{"formula": "substitutional Mn on the Al sublattice at the NiAl(110)/N-terminated wurtzite AlN(000-1) coincidence interface", "case": "1 solute per 0.93 nm², 8:11 surface unit cell match, twist angle 12.4°, AlN strain 3.7% and -2.7%", "xc": "r2SCAN", "remark": "not checked against measurements; an idealized interface, with no sites tried inside the AlN", "minimum segregation energy over all sites, relative to a substitutional site in bulk NiAl (negative if bound) [eV]": -0.22}